{"formula": "m-HfO₂", "case": "W_{Hf}–La_{Hf} complex, charge -1, spin 1, about C1 symmetry, nucleus: La with 7 O at 2.24 to 2.45 Å, part of the defect, 3.36 Å from the atom with the most spin", "xc": "r2SCAN on HSE06 geometries", "Voronoi spin population of the atom [electrons]": 0.004}
{"formula": "4H-SiC", "case": "O_{C}–Al_{Si} complex, 4H polytype, charge 0, spin 1/2, on the hexagonal site of C and the quasi-cubic site of Si, about C1 symmetry, nucleus: Si with 3 C at 1.85 to 1.86 Å, with the most spin", "xc": "r2SCAN on HSE06 geometries", "Voronoi spin population of the atom [electrons]": 0.461}